Task: estimate the transition-state theory on r²SCAN+rVV10 result for the reaction Ru(cymene)(chd·H)* + H2 → RuH(cymene)(chd·H)* + H* (with that H on an atom that held the fragment) on methylated amorphous SiO2 (a model of SiOCH), with 2.8 Si-CH3 and 1.4 OH per nm², carrying the product of O-H* + Ru(cymene)(chd) → O-Ru(cymene)(chd·H)* (1.45 nm² cell, gas at 10 Pa) (remark: not checked against measurements; a lower path may exist; one patch of a glass that a learned potential made; the slab may have a lower form; with estimated vibrations).
Answer: log10 of the first-order pre-exponential factor for reaction of the adsorbed species in s⁻¹ at 250 °C 11.6 and base-10 logarithm of the unimolecular rate constant from the adsorbed state in s⁻¹ at 250 °C 0.9